* suspended 6-cation-layer-thick TiO2 membrane cut parallel to the (101) plane of anatase (I41/amd), 2×1 cell, bare, 2 Y on Ti sites and 1 O vacancy per 39 Å² cell, dopants in the outermost cation layer: r²SCAN+rVV10 (remark: not checked against measurements) solution energy (taking up bixbyite Y2O3 and giving off rutile TiO2) 0.642 eV per Y, change in the vacuum level difference across the slab relative to the undoped slab (surface closer to the dopants minus surface farther away) -1.25 eV
* Pca2_1 HfO2 (100) slab in vacuum (6 cation layers), c is the polar axis, 1×2 cell, bare, 1 Y substituting Hf plus 1 interstitial H atom(s) per 51 Å² cell, in the outermost cation layer: PBEsol on r²SCAN+rVV10 geometries (remark: not checked against measurements; the doped film is only metastable) Y incorporation energy (sources: bixbyite Y2O3 and H2O, sink: monoclinic HfO2) -1.415 eV per Y, change in the vacuum level difference across the slab relative to the undoped slab (surface closer to the dopants minus surface farther away) -1.31 eV